{"compound": "Ar + Cu system (two neutral atoms in free space)", "system": "lowest electronic state found, classical scattering by the repulsive part of the potential, by centre-of-mass energy", "method": "scalar-relativistic LDA", "remark": "not checked against measurements", "diffusion cross-section Q⁽¹⁾ at E = 100 eV [Å²]": 3.11, "diffusion cross-section Q⁽¹⁾ at E = 300 eV [Å²]": 1.84, "diffusion cross-section Q⁽¹⁾ at E = 1000 eV [Å²]": 0.984, "diffusion cross-section Q⁽¹⁾ at E = 3000 eV [Å²]": 0.474}